DFT results

We ran RPBE at r2SCAN's lattice on P on Si's site next to interstitial H in 3C-SiC (F-43m) (3C polytype, charge 0, C3v symmetry, local vibrational mode: the 3rd highest of 4 found about its light atoms, mostly of atoms other than the defect's H and P, 2-fold degenerate, in a phonon gap) (remark: its lab check passed, but had no case like this; the defect has a further local mode, which wasn't calculated) and found that its harmonic wavenumber is 712 cm-1.
When the band of the skeletal bend at Mo bonded to four O (mixed with the motion of the slab's own bonds; one mode per cell) at the reacting site after the step O-H* + O-MoO2Cl* → (O)2MoO2* + HCl (earlier: MoO2Cl2 binds at O-H and loses Cl as HCl) on fully passivated Si(100)-2×1 with one OH on each dimer atom along one side of the row and one H on each along the other (A<sub>cell</sub> = 1.2 nm²) is calculated with rev-vdW-DF2 (remark: the product may have lower forms; less sure, as it couples to atoms that were held), the harmonic wavenumber is 324 cm-1.
We ran r2SCAN+rVV10 on the band of the symmetric C-H stretch of CH3 bonded to N (5 modes per cell) at the reacting site after the step Hf-O-H* + Zr(NMe2)4 → Hf-O-Zr(NMe2)3* + HNMe2 (earlier: HfCl4 binds at O-H and loses Cl as HCl, then H2O replaces the grafted group's Cl with OH, releasing HCl (three times)) on hydroxylated (101) face of α-cristobalite SiO<sub>2</sub> with 4.9 OH nm⁻² present as single silanols (A<sub>cell</sub> = 1.6 nm²) (remark: such values missed their lab check in r2SCAN+rVV10; the product may have lower forms) and found that its harmonic wavenumber (intensity-weighted mean) is 2936 cm-1, its anharmonic wavenumber (Morse estimate) is 2803 cm-1 and its harmonic wavenumber with D in place of H is 2109 cm-1.
When the band of the bend of CH bonded to two C and Mo (the 6th highest in wavenumber of 6 such; 2 modes per cell) at the reacting site after the step aniline → NHPh* + H* (aniline dissociates at a bond to H) on clean Mo(110) surface (A<sub>cell</sub> = 1.1 nm²) is calculated with r2SCAN+rVV10 (remark: such values missed their lab check in r2SCAN+rVV10; the product may have lower forms), the harmonic wavenumber (intensity-weighted mean) is 699 cm-1.
When the band of the Ga-O stretch of OH bonded to two Ga (mixed with the In-O stretch of OH bonded to Ga and In; the lower in wavenumber of 2 such; one mode per cell) at the reacting site after the step O-GaMe2* + H2O → O-GaMe(OH)* + CH4 (earlier: GaMe3 binds at O-H and loses Me as CH4) on amorphous InGaZnO<sub>4</sub> with 6.9 OH/nm² (A<sub>cell</sub> = 1.2 nm²) is calculated with rev-vdW-DF2 (remark: such values missed their lab check in r2SCAN+rVV10; one small patch, and a learned potential made the glass; the product may have lower forms; less sure, as it couples to atoms that were held), the harmonic wavenumber is 398 cm-1.
We ran r2SCAN meta-GGA on Ge on Y's site next to N on O's site in cubic Y2O3 (Ia-3) (charge +1, C1 symmetry, local vibrational mode: the 4th highest of 4, mostly of atoms other than the defect's N) (remark: its lab check passed, but had no case like this; may lie within the host's longitudinal optical band) and found that its harmonic wavenumber is 630 cm-1.
When the band of the skeletal bend at O bonded to Al, C and Ru (mixed with the skeletal bend at Al bonded to C, O and three Ru; rock of CH3 bonded to C; the lower in wavenumber of 2 such; one mode per cell) at the reacting site after the step AlMe2(OiPr) → AlMe(OiPr)* + Me* on clean Ru(0001) surface (A<sub>cell</sub> = 1.0 nm²) is calculated with rev-vdW-DF2 (remark: such values missed their lab check in r2SCAN+rVV10; the product may have lower forms), the harmonic wavenumber is 412 cm-1.
We ran PBEsol at r2SCAN's lattice on the (Si<sub>Hf</sub>–O<sub>i</sub>) defect complex in o-hafnia (Pca2<sub>1</sub>) (charge +2, at a 3-fold site of O, C1 symmetry, local vibrational mode: the highest of 4, an asymmetric O-O-Si stretch) (remark: its lab check passed, but had no case like this) and found that its harmonic wavenumber is 927 cm-1.
We ran rev-vdW-DF2 on the band of the Hf-N stretch of N bonded to two C and Hf (mixed with the rock of CH3 bonded to N; one mode per cell) at the reacting site after the step Hf(NMe2)4 → Hf(NMe2)3* + NMe2* on bare (10-10) facet of GaN (A<sub>cell</sub> = 1.0 nm²) (remark: the product may have lower forms) and found that its harmonic wavenumber is 500 cm-1.
We ran DFT (PBEsol) on the band of the rock of CH3 bonded to C (mixed with the wag of CH2 bonded to C and Zn; the 2nd highest in wavenumber of 3 such; one mode per cell) at the reacting site before the step ZnEt* → Zn* + Et* (earlier: ZnEt2 dissociates at its bond to Et) on clean Ir(111) surface (A<sub>cell</sub> = 1.0 nm²) (remark: such values missed their lab check in r2SCAN+rVV10) and found that its harmonic wavenumber is 1094 cm-1.
When the band of the bend of CH bonded to two C and Ru (mixed with the C-C stretch of CH bonded to two C and Ru; the 2nd highest in wavenumber of 4 such; 2 modes per cell) at the reacting site after the step N-H* + RuCp2 → N-Ru(C5H5)* + CpH on β-Si<sub>3</sub>N<sub>4</sub>(0001) with 6.0 NH<sub>2</sub>/nm² and 6.0 NH/nm² (A<sub>cell</sub> = 1.5 nm²) is calculated with rev-vdW-DF2 (remark: such values missed their lab check in r2SCAN+rVV10; the product may have lower forms), the harmonic wavenumber (intensity-weighted mean) is 1032 cm-1.
We ran r2SCAN meta-GGA on the (N<sub>O</sub>–N<sub>O</sub>) defect complex in hexagonal lanthana (charge +2, at a 6-fold site of O and a 4-fold site of O, Cs symmetry, local vibrational mode: the only one, mainly a stretch of N-N) (remark: its lab check passed, but had no case like this) and found that its harmonic wavenumber is 1482 cm-1 and its harmonic wavenumber (¹⁵N in place of ¹⁴N at both of the defect's N) is 1432 cm-1.